Calculated properties

We ran r2SCAN+rVV10 on SiMe3(NMe2) adsorbed on bare Ge(111), with adatoms and rest atoms (2×2) (molecular adsorption, coverage 0.60 nm⁻²) and found that its shortest N(adsorbate)-Ge(surface) bond length is 2.23 Å, its largest change in silicon-nitrogen bond length on adsorption is 0.083 Å, its largest change in carbon-nitrogen bond length on adsorption is 0.028 Å and its largest change in silicon-carbon bond length on adsorption is -0.020 Å.